[PBEsol] Cs2HfBr5I (space group No. 107), -1% uniaxial strain along [110]: frequency of the lowest Γ-point optical mode (negative values denote imaginary frequencies) = 20.63 cm⁻¹, mean high-frequency relative permittivity = 3.669, isotropically averaged refractive index n(λ → ∞) = 1.915
[r2SCAN+D3(BJ)-ATM] CsTlO2 (space group No. 166), -2.25% biaxial strain in the (0001) plane: frequency of the lowest Γ-point optical mode (negative values denote imaginary frequencies) = 53.25 cm⁻¹, mean high-frequency relative permittivity = 4.983, isotropically averaged refractive index n(λ → ∞) = 2.232
[PBEsol] CsSrSb (space group No. 129): frequency of the lowest Γ-point optical mode (negative values denote imaginary frequencies) = 32.49 cm⁻¹, mean high-frequency relative permittivity = 6.377, directionally averaged lattice thermal conductivity κ_L at room temperature = 0.812 W/(m K), lattice thermal conductivity perpendicular to the c axis at room temperature = 0.946 W/(m K), lattice thermal conductivity κ_L along c at room temperature = 0.544 W/(m K), κ_l,avg (300 K, no isotope scattering) = 0.814 W/(m K)
[r²SCAN] InGeTe2 (space group No. 166), +0.5% uniaxial strain along [1-100]: frequency of the lowest Γ-point optical mode (negative values denote imaginary frequencies) = 32.63 cm⁻¹
[HSE06] Ta3InB (space group No. 221): frequency of the lowest Γ-point optical mode (negative values denote imaginary frequencies) = 99.69 cm⁻¹
[PBEsol] CsZnInF6 (space group No. 149): frequency of the lowest Γ-point optical mode (negative values denote imaginary frequencies) = 55.40 cm⁻¹, mean high-frequency relative permittivity = 2.145, isotropically averaged refractive index n(λ → ∞) = 1.464, optical anisotropy Δn (n_e − n_o) = -0.038
[r2SCAN+D3(BJ)-ATM] GaAlS3 (space group No. 9): frequency of the lowest Γ-point optical mode (negative values denote imaginary frequencies) = 83.49 cm⁻¹, mean high-frequency relative permittivity = 5.018, isotropically averaged refractive index n(λ → ∞) = 2.240
[PET-OMat-S (machine-learned potential)] Ti3Co2Ag3 (space group No. 189), on the lattice of Ti3Co2Cu3: frequency of the lowest Γ-point optical mode (negative values denote imaginary frequencies) = 80.41 cm⁻¹
[r²SCAN] Co4PtNi (space group No. 191): frequency of the lowest Γ-point optical mode (negative values denote imaginary frequencies) = -71.50 cm⁻¹
[PBEsol] VMoGe4 (space group No. 65): frequency of the lowest Γ-point optical mode (negative values denote imaginary frequencies) = 131.4 cm⁻¹, total EPC strength λ = 0.202, mean free path l_e of conduction electrons at room temperature = 9.321 nm
[PET-OMat-S (machine-learned potential)] BaPdGe2 (space group R-3m): frequency of the lowest Γ-point optical mode (negative values denote imaginary frequencies) = 82.90 cm⁻¹
[HSE06] Sc2LaCu (space group No. 99): frequency of the lowest Γ-point optical mode (negative values denote imaginary frequencies) = 75.05 cm⁻¹